Simulation summary

With optB88-vdW, we obtain for MgSnO2 (Pm) (at 5 GPa) an average electron effective mass of 0.53 m_0. Calculations on a freestanding sheet of Sc2PCl2I (-3% in-plane biaxial strain) with PET-OMat-S (machine-learned potential) yield an E_strain of 10.53 meV/atom and an avg. in-plane σ_2D (tension > 0) of -2.604 N/m.